First-principles data

* AgNbS3 (R3c): MACE-MPA-0 (machine-learned potential) mean atomic volume 21 Å^3/atom